Simulation summary

HSE06-D3(BJ)//r2SCAN+rVV10 predicts that the etch step (*O)3SiCl + HCl(g) + H2O(g) → (*O)2SiCl2 + *OH + H2O(g) (HCl breaking the Si-O back bond, with H2O as the proton's relay) on hydroxylated α-cristobalite SiO₂(101) (4.9 OH/nm², single silanols) (periodic slab with a lateral area of 1.63 nm²) (remark: not checked against measurements) has a ΔE (separated reactants → separated products) of 0.90 eV, an overall reaction energy at the best site identified (reactants and products both separated) of 0.11 eV and an energy of reaction from infinitely separated reactants to surface-bound products prior to desorption of 0.56 eV.
rev-vdW-DF2//r2SCAN+rVV10 predicts that the ligand transfer F* + SiF3Cl → Cl* + SiF4, which hands Cl to a top Zn atom (originally bonded to 4 F and 1 O) on fluorinated wurtzite ZnO(10-10), with 11.9 F per nm² (1.34 nm² cell) (remark: not checked against measurements; other bonds change too; the surface is metastable, as it has a lower form) has an energy change from the separated reactants to the products as adsorbed, desorption not included of -0.60 eV.